Calculations on an extra Cl atom in amorphous Ti42C17N41 (in one cell, at the highest saddle of the easiest endless path, with nearby atoms Ti 2.21, Ti 2.30, Ti 2.33, C 2.36 Å away, without zero-point energy) with RPBE on rescaled r²SCAN geometries (remark: not checked against measurements; a site's energy may be too low, if the glass itself settled; a most stable site has a host atom moved to another place, and a lower one may have been missed; an unconverged hop may be higher; for H in metallic glasses such barriers are mostly above the measured ones; a learned potential made the glass) yield a diffusion activation energy of 3.54 eV.
With r2SCAN meta-GGA, we obtain for an extra Ar atom in amorphous WN (mean over cells, without zero-point energy) (remark: not checked against measurements; a most stable site has a host atom moved to another place, and a lower one may have been missed; leaves out a cell with no converged saddle; for H in metallic glasses such barriers are mostly above the measured ones; a learned potential made the glass) a diffusion activation energy of 4.87 eV.
With RPBE on rescaled r²SCAN geometries, we obtain for an excess oxygen atom in a-Ti₄₂C₁₇N₄₁ (in one cell, at the highest saddle of the easiest endless path, with nearby atoms Ti 1.85, Ti 2.02, Ti 2.12 Å away, without zero-point energy) (remark: not checked against measurements; a most stable site has a host atom moved to another place, and a lower one may have been missed; an unconverged hop may be higher; for H in metallic glasses such barriers are mostly above the measured ones; a learned potential made the glass) a diffusion activation energy of 3.56 eV.